DFT-r2SCAN run on MgHf2Al3 (P6_3/mmc) finished: interband ε_2 at 0.5 eV = 54, interband ε_2 at 0.75 eV = 36, interband ε_2 at 1 eV = 29, interband ε_2 at 1.25 eV = 29, interband ε_2 at 1.5 eV = 29, interband ε_2 at 2 eV = 27
DFT-r2SCAN run on Mg4Cu2Ga5 (P2/m) finished: interband ε_2 at 0.5 eV = 159, interband ε_2 at 0.75 eV = 72, interband ε_2 at 1 eV = 53, interband ε_2 at 1.25 eV = 53, interband ε_2 at 1.5 eV = 35, interband ε_2 at 2 eV = 24
DFT-r2SCAN run on CuAuSbTe (R-3m) finished: interband ε_2 at 3 eV = 4.2, interband ε_2 at 5 eV = 7.2
DFT-r2SCAN run on NiCuSn2 (P2_1/m) finished: interband ε_2 at 0.5 eV = 81, interband ε_2 at 0.75 eV = 69, interband ε_2 at 1 eV = 59, interband ε_2 at 1.25 eV = 35, interband ε_2 at 1.5 eV = 25, interband ε_2 at 2 eV = 22
DFT-r2SCAN run on Y3RhPt2In2Ge (Amm2) finished: interband ε_2 at 0.5 eV = 54, interband ε_2 at 0.75 eV = 32, interband ε_2 at 1 eV = 20, interband ε_2 at 1.25 eV = 19, interband ε_2 at 1.5 eV = 13, interband ε_2 at 2 eV = 17
DFT-r2SCAN run on TaNb5Ru6 (Cmmm) finished: interband ε_2 at 3 eV = 30, interband ε_2 at 5 eV = 17
DFT-r2SCAN run on Ge2SbO6 (C2/c) finished: interband ε_2 at 3 eV = 1.0, interband ε_2 at 5 eV = 1.1
DFT-r2SCAN run on Ca2Ir3PtGa4 (P-4m2) finished: interband ε_2 at 3 eV = 11, interband ε_2 at 5 eV = 5.0
DFT-r2SCAN run on TiRh4Zn3 (I4/mmm) finished: interband ε_2 at 3 eV = 20, interband ε_2 at 5 eV = 7.9
DFT-r2SCAN run on SrPt2Zn5 (Immm) finished: interband ε_2 at 0.5 eV = 77, interband ε_2 at 0.75 eV = 53, interband ε_2 at 1 eV = 35, interband ε_2 at 1.25 eV = 28, interband ε_2 at 1.5 eV = 24, interband ε_2 at 2 eV = 16
DFT-r2SCAN run on Ca2AgIn7 (P-4m2) finished: interband ε_2 at 3 eV = 14, interband ε_2 at 5 eV = 3.6
DFT-r2SCAN run on CaCu3Zn2 (P6/mmm) finished: interband ε_2 at 3 eV = 4.9, interband ε_2 at 5 eV = 4.7
DFT-r2SCAN run on La2YNi2 (Cmmm) finished: interband ε_2 at 3 eV = 12, interband ε_2 at 5 eV = 5.1
r2SCAN+rVV10 run on Pd2Bi3 (R-3c) finished: interband ε_2 at 0.5 eV = 129, interband ε_2 at 0.75 eV = 91, interband ε_2 at 1 eV = 69, interband ε_2 at 1.25 eV = 52, interband ε_2 at 1.5 eV = 33, interband ε_2 at 2 eV = 17
DFT-r2SCAN run on Ba3Pd8Au (R3m) finished: interband ε_2 at 3 eV = 12, interband ε_2 at 5 eV = 6.4
DFT-r2SCAN run on BaCa2Zn (P4mm) finished: interband ε_2 at 3 eV = 3.9, interband ε_2 at 5 eV = 3.3